Computed values

- (001)-oriented CdIn surface (P4/nmm, #129): r2SCAN+rVV10 work function Φ 4.28 eV
- (101)-oriented Fe₃Rh surface (I4/mmm, #139): r²SCAN work function Φ 4.08 eV
- (111)-oriented Zr₆PbTe surface (Pm3̄, #200): r2SCAN+rVV10 work function Φ 3.51 eV
- Sc2B2Se (P-6m2), (0001) surface: r²SCAN work function Φ 5.34 eV
- (112̄2)-oriented MoSi₂ surface (P6₂22, #180): r²SCAN work function Φ 4.47 eV [measured: MoSi2 (I4/mmm): work function 4.73 eV]
- (001)-oriented NdHf₃S₆ surface (C2/m, #12): r2SCAN+rVV10 work function Φ 2.19 eV
- (101̄1)-oriented VB₃ surface (R3̄m, #166): r²SCAN work function Φ 5.66 eV
- (310)-oriented La₃Cu₃P₄ surface (I4̄3d, #220): PBEsol work function Φ 2.92 eV
- (001)-oriented Nb₅AlSb₂ surface (I4/mcm, #140): r2SCAN+rVV10 work function Φ 3.90 eV
- (111)-oriented NaLi₂Ga surface (Fm3̄m, #225): r²SCAN work function Φ 2.53 eV
- (100)-oriented K₂HfReO₆ surface (Fm3̄m, #225): r2SCAN+rVV10 work function Φ 2.15 eV
- Mg6Zr2Zn (I4/mmm), (001) surface: r2SCAN+rVV10 work function Φ 3.39 eV
- (110)-oriented FeCo₅Ga₄ surface (P4/mmm, #123): r²SCAN work function Φ 4.83 eV
- AlTi3Mo2N3 (P4/mmm), (110) surface: r²SCAN work function Φ 3.45 eV
- K2GeH2 (P-1), (1-10) surface: r²SCAN work function Φ 2.26 eV
- (010)-oriented PaTe₅ surface (Cmcm, #63): r2SCAN+rVV10 work function Φ 4.48 eV